Simulation summary

compound & system & functional & remark & f component of the site's PAW-sphere spin magnetisation [electrons] \\
\hline
AlN & Sb$_{\mathrm{N}}$, charge +3, spin 3/2, about C3v symmetry, nucleus: Sb with 4 Al at 2.54 to 2.55 Å, part of the defect and with the most spin & HSE06 & the ground state is unsure & 0.002 \\